{"formula": "Zn4FeSc5", "sg": "P4/mmm", "xc": "r2SCAN+rVV10", "average DOS within approximately ±0.4 eV of the Fermi level [states/eV per atom]": 0.688}
{"formula": "Ti5B3Si2", "sg": "C2/m", "xc": "r2SCAN", "average DOS within approximately ±0.4 eV of the Fermi level [states/eV per atom]": 0.466}
{"formula": "NbTiPb2O6", "sg": "Fm-3m", "case": "point defect Bi(Pb), 1/8 substitution", "xc": "r2SCAN+SOC", "average DOS within approximately ±0.4 eV of the Fermi level [states/eV per atom]": 0.292}
{"formula": "Sn2ZrSe6", "sg": "P-31c", "xc": "SG4", "average DOS within approximately ±0.4 eV of the Fermi level [states/eV per atom]": 0.363}
{"formula": "Co3PdNi2", "sg": "P-6m2", "case": "neutral Co vacancy (next to 6 Co, 3 Ni and 3 Pd), 54-atom cell", "xc": "r2SCAN", "average DOS within approximately ±0.4 eV of the Fermi level [states/eV per atom]": 0.982, "spin polarisation in the vicinity of the Fermi level [%]": -69.85, "maximum spin magnetic moment on a single atom [μB]": 2.085}
{"formula": "Zr3YC2S2", "sg": "P3m1", "case": "point defect P(C) (next to 6 Zr), 1/8 substitution", "xc": "LDA", "average DOS within approximately ±0.4 eV of the Fermi level [states/eV per atom]": 0.305}
{"formula": "Hf2ZrFe9", "sg": "R-3m", "case": "Nb substituting for Zr, 1 in 4", "xc": "r2SCAN", "average DOS within approximately ±0.4 eV of the Fermi level [states/eV per atom]": 0.517, "spin polarisation in the vicinity of the Fermi level [%]": -16.18, "net spin magnetisation per cell [μB]": 72.4, "maximum spin magnetic moment on a single atom [μB]": 2.617}
{"formula": "MoVTa2C2", "sg": "P3m1", "xc": "MS0", "average DOS within approximately ±0.4 eV of the Fermi level [states/eV per atom]": 0.411}
{"formula": "BiPd6Ta", "sg": "P4/mmm", "case": "point defect Cd(Pd) (next to 8 Pd and 4 Ta), 1/24 substitution", "xc": "PBEsol", "average DOS within approximately ±0.4 eV of the Fermi level [states/eV per atom]": 0.640}
{"formula": "Ga3Co13", "sg": "Amm2", "case": "point defect Si(Ga) (next to 11 Co and 1 Ga), 1/6 substitution", "xc": "PBEsol", "average DOS within approximately ±0.4 eV of the Fermi level [states/eV per atom]": 1.138, "spin polarisation in the vicinity of the Fermi level [%]": -51.83, "net spin magnetisation per cell [μB]": 33.86, "maximum spin magnetic moment on a single atom [μB]": 1.714}
{"formula": "WTaN2", "sg": "Cmc21", "case": "point defect Sb(Ta), 1/8 substitution", "xc": "optB88-vdW", "average DOS within approximately ±0.4 eV of the Fermi level [states/eV per atom]": 0.364}
{"formula": "Pd2Pt7Ba3", "sg": "C2/m", "xc": "MVS", "average DOS within approximately ±0.4 eV of the Fermi level [states/eV per atom]": 0.491}
{"formula": "CoTaGe", "sg": "P-43m", "xc": "r2SCAN", "remark": "doubtful: the average over energy may be far from the value at the Fermi level itself, and can even change the other way", "average DOS within approximately ±0.4 eV of the Fermi level [states/eV per atom]": 0.461}
{"formula": "IrMoSi", "sg": "Pnma", "case": "point defect Ga(Si), 1/8 substitution", "xc": "r2SCAN", "average DOS within approximately ±0.4 eV of the Fermi level [states/eV per atom]": 0.648}
{"formula": "NbHf6C4N3", "sg": "Cm", "case": "neutral point defect V(Hf) (site 5 of 6), 42 atoms/cell", "xc": "HSE06", "remark": "doubtful: the cells may differ in a second way, such as a distortion that only some of them made, so their differences needn't come from the stated change", "average DOS within approximately ±0.4 eV of the Fermi level [states/eV per atom]": 0.148}
{"formula": "Mg3ScZr2", "sg": "C2/m", "xc": "PBEsol", "average DOS within approximately ±0.4 eV of the Fermi level [states/eV per atom]": 0.909}
{"formula": "NiCo2Fe5", "sg": "Pm", "case": "neutral point defect V(Ni), 32 atoms/cell", "xc": "HSE12s", "average DOS within approximately ±0.4 eV of the Fermi level [states/eV per atom]": 0.305, "spin polarisation in the vicinity of the Fermi level [%]": -25.94, "net spin magnetisation per cell [μB]": 79.34, "maximum spin magnetic moment on a single atom [μB]": 3.272}
{"formula": "vanadium", "sg": "Im-3m", "xc": "r2SCAN", "average DOS within approximately ±0.4 eV of the Fermi level [states/eV per atom]": 1.606}
{"formula": "SbP3", "sg": "R3m", "xc": "r2SCAN+D3(BJ)", "average DOS within approximately ±0.4 eV of the Fermi level [states/eV per atom]": 0.189}
{"formula": "uranium oxytelluride", "sg": "P4/nmm", "case": "point defect Cl(O), 1/8 substitution", "xc": "r2SCAN", "remark": "doubtful: the cells may be in different spin or electronic states, so their differences needn't come from the stated change", "average DOS within approximately ±0.4 eV of the Fermi level [states/eV per atom]": 0.535, "spin polarisation in the vicinity of the Fermi level [%]": 94.15}
{"formula": "Pt18Fe4CrV", "sg": "I4/mmm", "xc": "PBEsol", "remark": "not the ground state", "average DOS within approximately ±0.4 eV of the Fermi level [states/eV per atom]": 1.114, "spin polarisation in the vicinity of the Fermi level [%]": -13.64, "modulus of rigidity (Hill average) [GPa]": 107.5, "VRH-averaged elastic modulus E [GPa]": 283.6, "Γ-point frequency of the computational cell's topmost phonon branch [1/cm]": 228.7, "maximum spin magnetic moment on a single atom [μB]": 3.338}
{"formula": "ZnPd14As", "sg": "Amm2", "case": "neutral point defect Zn(Pd) (site 1 of 7), 32 atoms/cell", "xc": "HSE06", "average DOS within approximately ±0.4 eV of the Fermi level [states/eV per atom]": 0.642}
{"formula": "TaCoAl5", "sg": "P4/mmm", "case": "Ru substituting for Co, 1 in 4", "xc": "r2SCAN+rVV10", "average DOS within approximately ±0.4 eV of the Fermi level [states/eV per atom]": 0.423}
{"formula": "GaZnMg", "sg": "C2/m", "case": "neutral point defect V(Ga), 24 atoms/cell", "xc": "LDA", "remark": "doubtful: a label or description may not fit the structure that was computed", "average DOS within approximately ±0.4 eV of the Fermi level [states/eV per atom]": 0.301}
{"formula": "SnAl4Pt3La2", "sg": "P-4m2", "xc": "PBEsol", "average DOS within approximately ±0.4 eV of the Fermi level [states/eV per atom]": 0.590}
{"formula": "Ni6Fe5Mn", "sg": "P4/mmm", "case": "point defect Co(Ni) (site 1 of 3), 16.7% Co doping", "xc": "WC", "average DOS within approximately ±0.4 eV of the Fermi level [states/eV per atom]": 0.966, "spin polarisation in the vicinity of the Fermi level [%]": -50.60, "net spin magnetisation per cell [μB]": 22.08, "maximum spin magnetic moment on a single atom [μB]": 3.370}
{"formula": "Ni2Co5Rh", "sg": "Pmmn", "case": "neutral point defect Co(Ni), 32 atoms/cell", "xc": "PBEsol", "average DOS within approximately ±0.4 eV of the Fermi level [states/eV per atom]": 1.000, "spin polarisation in the vicinity of the Fermi level [%]": -38.70, "net spin magnetisation per cell [μB]": 43.01, "maximum spin magnetic moment on a single atom [μB]": 1.780}
{"formula": "Bi4Y5S", "sg": "I4/m", "xc": "LDA", "average DOS within approximately ±0.4 eV of the Fermi level [states/eV per atom]": 0.284}
{"formula": "HfTiTeS2Se", "sg": "P1", "xc": "LDA", "average DOS within approximately ±0.4 eV of the Fermi level [states/eV per atom]": 0.308}
{"formula": "Y4Ni2InSn4", "sg": "P-1", "xc": "vdW-DF-cx", "average DOS within approximately ±0.4 eV of the Fermi level [states/eV per atom]": 0.510}
{"formula": "ZnPt3Ca2Si4", "sg": "P-4m2", "case": "neutral point defect Si(i), 40 atoms/cell", "xc": "PBEsol", "average DOS within approximately ±0.4 eV of the Fermi level [states/eV per atom]": 0.365}
{"formula": "Al4AuPdY2", "sg": "Amm2", "case": "neutral point defect Y(Pd), 32 atoms/cell", "xc": "r2SCAN", "average DOS within approximately ±0.4 eV of the Fermi level [states/eV per atom]": 0.356}